Calculated properties

hexagonal Hf6PdIn2 (#189), In_Hf⁰ (13-fold site), 27-atom cell, from the pure elements
functional: r2SCAN meta-GGA
energy of formation: 0.42 eV

cubic YRh7 (#225), V_Rh⁰ (next to 12 Rh), 32-atom cell, Y-rich
functional: GGA-PBEsol
energy of formation: 2.93 eV

LaTa4O12 (Im-3m), neutral O vacancy, 34-atom cell, from the pure elements
functional: MACE-MPA-0 (machine-learned potential)
energy of formation: 1.14 eV

rhombohedral CaBi2ZrO6 (#146), V_O⁰ (2-fold site), 30-atom cell, from the pure elements
functional: HSE06 hybrid DFT
energy of formation: 4.50 eV